r²SCAN+U gives 1T-Li2MnO2 a gap slope with pressure of 34.6 meV/GPa, a computed gap slope with log volume of -3.99 eV, a computed least direct gap slope with log volume of -3.80 eV, a log moment slope with log volume of 0.07 and a hydrostatic bulk modulus of 115 GPa.
DFT-r2SCAN predicts that Li2GeO3 (space group Cmc21) has a gap slope with pressure of 39.6 meV/GPa, a computed gap slope with log volume of -2.99 eV, a computed least direct gap slope with log volume of -2.13 eV and a hydrostatic bulk modulus of 75.6 GPa.
r²SCAN+rVV10 predicts that C12H12CdO6 (space group C2/c) has a gap slope with pressure of -82.1 meV/GPa, a computed gap slope with log volume of 1.29 eV, a computed least direct gap slope with log volume of 1.36 eV and a hydrostatic bulk modulus of 15.7 GPa.
r²SCAN+U gives triclinic Na2Mn3O7 (space group P-1) a gap slope with pressure of 30.0 meV/GPa, a computed gap slope with log volume of -2.48 eV, a computed least direct gap slope with log volume of -2.40 eV, a log moment slope with log volume of 0.29 and a hydrostatic bulk modulus of 82.5 GPa.
DFT-r2SCAN gives tetragonal Nb4Co5As5 (space group I-4) a gap slope with pressure of 2.5 meV/GPa, a computed gap slope with log volume of -0.43 eV, a computed least direct gap slope with log volume of -0.87 eV and a hydrostatic bulk modulus of 170 GPa.
r²SCAN+U predicts that tetragonal CaMg6VO8 (space group P4/mmm) has a gap slope with pressure of 36.6 meV/GPa, a computed gap slope with log volume of -5.79 eV, a log moment slope with log volume of 0.15 and a hydrostatic bulk modulus of 158 GPa.
DFT-r2SCAN gives hexagonal Sr2Ag2AsP (space group P-6m2) a gap slope with pressure of 64.4 meV/GPa, a computed gap slope with log volume of -3.56 eV, a computed least direct gap slope with log volume of -3.56 eV and a hydrostatic bulk modulus of 55.3 GPa.
DFT-r2SCAN predicts that orthorhombic Ca3Al2As4 (space group Pnnm) has a gap slope with pressure of -22.6 meV/GPa, a computed gap slope with log volume of 1.06 eV, a computed least direct gap slope with log volume of 1.06 eV and a hydrostatic bulk modulus of 46.9 GPa.
DFT-r2SCAN predicts that monoclinic calcium strontium orthosilicate (space group P21/m) has a gap slope with pressure of 94.7 meV/GPa, a computed gap slope with log volume of -6.70 eV, a computed least direct gap slope with log volume of -6.70 eV and a hydrostatic bulk modulus of 70.7 GPa.
DFT-r2SCAN gives tetragonal Be2SnGeP4 (space group I-4) a gap slope with pressure of -21.9 meV/GPa, a computed gap slope with log volume of 1.85 eV, a computed least direct gap slope with log volume of 2.13 eV and a hydrostatic bulk modulus of 84.3 GPa.
DFT-r2SCAN gives orthorhombic BaLu2S4 (space group Pnma) a gap slope with pressure of -43.5 meV/GPa, a computed gap slope with log volume of 2.97 eV, a computed least direct gap slope with log volume of 2.97 eV and a hydrostatic bulk modulus of 68.2 GPa.
DFT-r2SCAN gives rutile GeO2 (space group P42/mnm) a gap slope with pressure of 50.7 meV/GPa, a computed gap slope with log volume of -12.4 eV, a computed least direct gap slope with log volume of -12.4 eV and a hydrostatic bulk modulus of 245 GPa. As measured, it has a bulk modulus of 258 GPa (argutite, isothermal).
r²SCAN+rVV10 gives monoclinic C6H6N2O4 (space group Pc) a gap slope with pressure of -58.6 meV/GPa, a computed gap slope with log volume of 1.08 eV, a computed least direct gap slope with log volume of 1.12 eV and a hydrostatic bulk modulus of 18.4 GPa.
r²SCAN+rVV10 predicts that triclinic NaGdCl4 (space group P-1) has a gap slope with pressure of 15.5 meV/GPa, a computed gap slope with log volume of -0.37 eV, a computed least direct gap slope with log volume of -0.37 eV, a log moment slope with log volume of 0.00 and a hydrostatic bulk modulus of 24.1 GPa.
r²SCAN+rVV10 predicts that monoclinic C13H14Cl2N4OZn (space group P2/c) has a gap slope with pressure of -101 meV/GPa, a computed gap slope with log volume of 1.46 eV, a computed least direct gap slope with log volume of 1.49 eV and a hydrostatic bulk modulus of 14.4 GPa.
r²SCAN+rVV10 predicts that triclinic C10H14MnN4O8 (space group P-1) has a gap slope with pressure of -80.7 meV/GPa, a computed gap slope with log volume of 1.31 eV, a computed least direct gap slope with log volume of 1.22 eV, a log moment slope with log volume of -0.01 and a hydrostatic bulk modulus of 16.2 GPa.
r²SCAN+rVV10 predicts that tetragonal lithium tetraiodoaluminate (space group I-4) has a gap slope with pressure of -178 meV/GPa, a computed gap slope with log volume of 1.69 eV, a computed least direct gap slope with log volume of 1.29 eV and a hydrostatic bulk modulus of 9.5 GPa.
DFT-r2SCAN predicts that rhombohedral Ba4ZrTi3O12 (space group R-3m) has a gap slope with pressure of 2.8 meV/GPa, a computed gap slope with log volume of -0.39 eV, a computed least direct gap slope with log volume of -0.39 eV and a hydrostatic bulk modulus of 137 GPa.
r²SCAN+rVV10 predicts that Ag3CuIn4Te8 (space group P-4) has a gap slope with pressure of 60.1 meV/GPa, a computed gap slope with log volume of -2.80 eV and a hydrostatic bulk modulus of 46.5 GPa.
r²SCAN+U gives triclinic Na2CoSi4O10 (space group P-1) a gap slope with pressure of -3.8 meV/GPa, a computed gap slope with log volume of 0.17 eV, a computed least direct gap slope with log volume of -0.01 eV, a log moment slope with log volume of 0.00 and a hydrostatic bulk modulus of 44.7 GPa.
DFT-r2SCAN predicts that trigonal BaZr(AsO4)2 (space group P-3) has a gap slope with pressure of -8.2 meV/GPa, a computed gap slope with log volume of 0.26 eV and a hydrostatic bulk modulus of 32.2 GPa.
DFT-r2SCAN gives orthorhombic Sr5CaAl2O8F2 (space group Fmm2) a gap slope with pressure of 88.8 meV/GPa, a computed gap slope with log volume of -9.07 eV and a hydrostatic bulk modulus of 102 GPa.
r²SCAN+rVV10 predicts that monoclinic C4H16Fe3N4Se4 (space group C2/c) has a gap slope with pressure of -0.6 meV/GPa, a computed gap slope with log volume of 0.01 eV, a computed least direct gap slope with log volume of 0.01 eV, a log moment slope with log volume of 0.17 and a hydrostatic bulk modulus of 21.9 GPa.
DFT-r2SCAN gives AgCd3Hf3F20 (space group P63/m) a gap slope with pressure of 6.4 meV/GPa, a computed gap slope with log volume of -0.60 eV, a computed least direct gap slope with log volume of -0.55 eV and a hydrostatic bulk modulus of 93.4 GPa.
DFT-r2SCAN predicts that tetragonal ordered Ba0.5Ca0.5F2 (space group P4/mmm) has a gap slope with pressure of 19.4 meV/GPa, a computed gap slope with log volume of -1.37 eV, a computed least direct gap slope with log volume of -2.29 eV and a hydrostatic bulk modulus of 71.0 GPa.
r²SCAN+U gives monoclinic strontium manganese pyrophosphate (space group P21/c) a gap slope with pressure of -11.6 meV/GPa, a computed gap slope with log volume of 0.77 eV, a computed least direct gap slope with log volume of 0.60 eV, a log moment slope with log volume of 0.02 and a hydrostatic bulk modulus of 66.2 GPa.
r²SCAN+rVV10 predicts that monoclinic C4H10N8NiS2 (space group C2/c) has a gap slope with pressure of 16.5 meV/GPa, a computed gap slope with log volume of -0.37 eV, a computed least direct gap slope with log volume of -0.35 eV and a hydrostatic bulk modulus of 22.3 GPa.
DFT-r2SCAN gives YAg5S4 (space group Immm) a gap slope with pressure of -1.5 meV/GPa, a computed gap slope with log volume of 0.10 eV, a computed least direct gap slope with log volume of -2.52 eV and a hydrostatic bulk modulus of 67.0 GPa.
r²SCAN+rVV10 gives monoclinic Cu3Ga3Te4Se2 (space group Cc) a gap slope with pressure of 61.4 meV/GPa, a computed gap slope with log volume of -3.80 eV, a computed least direct gap slope with log volume of -3.80 eV and a hydrostatic bulk modulus of 61.8 GPa.
r²SCAN+U predicts that rhombohedral MnWF6 (space group R-3) has a gap slope with pressure of 21.1 meV/GPa, a computed gap slope with log volume of -0.31 eV, a computed least direct gap slope with log volume of 0.09 eV, a log moment slope with log volume of 0.01 and a hydrostatic bulk modulus of 14.6 GPa.
DFT-r2SCAN gives monoclinic La2N2S (space group C2/c) a gap slope with pressure of -4.8 meV/GPa, a computed gap slope with log volume of 0.43 eV, a computed least direct gap slope with log volume of -0.29 eV and a hydrostatic bulk modulus of 90.3 GPa.
DFT-r2SCAN gives monoclinic Rb2ThMo3O12 (space group C2/c) a gap slope with pressure of -31.9 meV/GPa, a computed gap slope with log volume of 1.05 eV, a computed least direct gap slope with log volume of 1.06 eV and a hydrostatic bulk modulus of 33.1 GPa.